{"formula": "clean C54 TiSi2(001) versus amorphous SiO2 with 4.1 OH groups per nm²", "case": "initial uptake of tricarbonyl(trimethylenemethane)ruthenium after the inhibitor pyridine (100 Pa; a full layer wherever it stays), precursor supplied at 10 Pa", "xc": "transition-state theory on rev-vdW-DF2//r²SCAN+rVV10 (no better than guessing on published processes)", "remark": "this method missed its lab check on sticking probabilities; first steps on ideal surfaces, not a film's selectivity; one patch of a glass that a learned potential made; the limits are for a further step that takes 1 s or no time; the reference surface relaxed to a lower form; the slab has a lower form; this approach missed its lab check on selectivity; uptake on TiSi2(001) is rough", "lower limit of the base-10 logarithm of the rate of uptake on TiSi2(001) relative to that on SiO2 at 250 °C": -17.6, "lower limit of the base-10 logarithm of the rate of uptake on TiSi2(001) relative to that on SiO2 at 350 °C": -14.9, "upper end of the estimated range of log10 of the TiSi2(001)-to-SiO2 uptake rate ratio at 250 °C": -15.2, "upper end of the estimated range of log10 of the TiSi2(001)-to-SiO2 uptake rate ratio at 350 °C": -10.8}